Calculated properties

rhombohedral Cr3GaMg2S8 (space group R-3m), neutral Mg monovacancy (V_Mg), 28-atom supercell
functional: r2SCAN
remark: not the ground state
net spin magnetisation per cell: 16 Bohr magnetons
largest atomic spin magnetic moment: 2.865 Bohr magnetons

rhombohedral HfS8Zr3 (space group R-3m)
functional: HSE06+D3
calculated density: 4.152 g/cc
mean nearest-neighbor separation: 2.543 angstrom
unit-cell edge length a: 7.304 angstrom
c: 18.40 angstrom
mean interatomic distance between hafnium and its 6 nearest neighbouring atoms: 2.535 angstrom
mean interatomic distance between zirconium and its 6 nearest neighbouring atoms: 2.556 angstrom

monoclinic O5Ti2V (space group C2/c), Ti-site Hf (Hf_Ti), site fraction 1/8
functional: HSE06
remark: doubtful: it includes the strain energy of another functional's geometry
energy of substitution: -0.76 eV

LiCa2NTe (space group P4/mmm), Co substituting for Li, 1 in 6
functional: PBEsol
remark: doubtful
energy of substitution: 1.43 eV